Calculated properties

Calculations on the (11-20) surface of Hf2CSb (P63/mmc) (5.1 Å film) with PBEsol yield a density of states within about 0.2 eV of the Fermi level of 0.574 states/eV per atom.